lanthanum gold silver silicide La₂Au₃AgSi₄ (P4̄m2, no. 115), Pd at the Au position (5-fold site), 1 out of 12
functional: SG4
remark: doubtful: it includes the strain energy of another functional's geometry
substitution energy E_sub: -0.85 eV

In8Te3Se3S2 (Pm), Zn substituting for In (site 7 of 8), 1 in 16
functional: HSE06+D3(BJ)
remark: doubtful: it includes the strain energy of another functional's geometry
substitution energy E_sub: 0.76 eV

lithium ytterbium sulfide LiYbS₂ (R3̄m, no. 166), Te at the S position, 1 out of 14
functional: DFT-r2SCAN
remark: doubtful
substitution energy E_sub: 1.21 eV

WMo₃S₇Te (Pm, no. 6), Bi at the Mo position (site 2 of 3), 1 out of 12
functional: r2SCAN+D3(BJ)
substitution energy E_sub: 5.85 eV